DFT-r2SCAN predicts that InCuNiHf (space group F-43m) has an Im ε_inter at ħω = 3 eV of 12 and an Im ε_inter at ħω = 5 eV of 13. r2SCAN+rVV10 gives Au4Mg2Sr2Ba3 (space group P-3m1) an Im ε_inter at ħω = 3 eV of 2.1 and an Im ε_inter at ħω = 5 eV of 5.0. DFT-r2SCAN predicts that rhombohedral Zn17Dy2 has an Im ε_inter at ħω = 3 eV of 23 and an Im ε_inter at ħω = 5 eV of 5.5. DFT-r2SCAN gives Cr4InS8 (space group F-43m) an Im ε_inter at ħω = 3 eV of 5.9 and an Im ε_inter at ħω = 5 eV of 6.6. DFT-r2SCAN gives Zr6CoNi (space group I4/mmm) an Im ε_inter at ħω = 3 eV of 15 and an Im ε_inter at ħω = 5 eV of 9.3. DFT-r2SCAN predicts that TiNb10 (space group C2/m) has an Im ε_inter at ħω = 3 eV of 18 and an Im ε_inter at ħω = 5 eV of 18. DFT-r2SCAN gives In5AuY (space group P4/mmm) an Im ε_inter at ħω = 0.5 eV of 96, an Im ε_inter at ħω = 0.75 eV of 64, an Im ε_inter at ħω = 1 eV of 40, an Im ε_inter at ħω = 1.25 eV of 34, an Im ε_inter at ħω = 1.5 eV of 27 and an Im ε_inter at ħω = 2 eV of 26. DFT-r2SCAN gives Ca5LaIn6 (space group Cmmm) an Im ε_inter at ħω = 0.5 eV of 55, an Im ε_inter at ħω = 0.75 eV of 30, an Im ε_inter at ħω = 1 eV of 22, an Im ε_inter at ħω = 1.25 eV of 20, an Im ε_inter at ħω = 1.5 eV of 22 and an Im ε_inter at ħω = 2 eV of 15.